Computed values

## Mo2Cu3Ni3 (space group P-6m2)
r2SCAN results
calculated band gap Eg: 0.00 eV

## YCrPt6 (space group P4/mmm)
HSE06 results
calculated band gap Eg: 0.00 eV

## AlGaSb2O8 (space group Cm)
HSE06 results
calculated band gap Eg: 3.63 eV

## MnAgK2Br6 (space group C2/m), alternating spin-up and spin-down (010) planes
HSE06 results
calculated band gap Eg: 0.63 eV

## orthorhombic copper zinc silicon sulfide, under uniaxial strain of +4.5% in the [010] direction
r2SCAN0 results
calculated band gap Eg: 3.72 eV
measured: unstrained Cu2ZnSiS4 (orthorhombic, wurtzite-derived, Pmn21): band gap = 3.04 eV

## XeC2O4F2 (space group C2/m)
HSE06+D3(BJ) results
calculated band gap Eg: 4.86 eV

## NpAg3O4 (space group Fmmm)
HSE06 results
remark: doubtful
calculated band gap Eg: 1.17 eV

## Sr2Se3 (space group P-1)
PBEsol results
calculated band gap Eg: 1.07 eV

## Ni3VSe4 (space group P-42m), (001) biaxial strain, ε∥ = +2%, ε⊥ = 0
WC results
calculated band gap Eg: 0.00 eV

## AgScSe2 (space group P-3m1), (10-10) biaxial strain, ε = +0.75%
PBEsol results
calculated band gap Eg: 0.36 eV

## C12H12O4 (space group C2/m), under 4.5 GPa pressure
LDA results
calculated band gap Eg: 3.82 eV

## VPbF6 (space group R-3)
HSE06 results
calculated band gap Eg: 3.21 eV

## SrLi2GeSe4 (space group I-42m)
r2SCAN results
calculated band gap Eg: 1.68 eV

## NiPtCo2 (space group P4/mmm), (001) biaxial strain, ε∥ = -2.4%, ε⊥ = 0
PBEsol+SOC results
calculated band gap Eg: 0.00 eV

## HfCo6Ge4 (space group P-6m2)
r2SCAN results
calculated band gap Eg: 0.00 eV

## Pd2Ge (space group P63/mmc)
vdW-DF-C09 results
calculated band gap Eg: 0.00 eV

## In4HgSb4Se (space group R3m), +1.6% strain along the [11-20] axis, no transverse cell relaxation
SOGGA results
calculated band gap Eg: 0.00 eV

## Au2BaGeS2Se2 (space group P21212)
M06-2X results
calculated band gap Eg: 3.73 eV

## NiBa3O4 (space group R-3c)
HSE06 results
calculated band gap Eg: 3.43 eV

## C34H16 (space group P21/c), -2.25% biaxial strain in the (001) plane
vdW-DF-cx results
calculated band gap Eg: 1.44 eV

## BiSnCsBr6 (space group P312)
SCAN results
calculated band gap Eg: 2.77 eV

## MnZnAsO (space group P4/nmm), +−+− spin arrangement
LDA results
calculated band gap Eg: 0.00 eV

## LiK5SbAs (space group R3m)
DD-r2SCANH results
calculated band gap Eg: 1.47 eV

## NbHfSe2Te2 (space group P3m1)
HISS results
calculated band gap Eg: 0.00 eV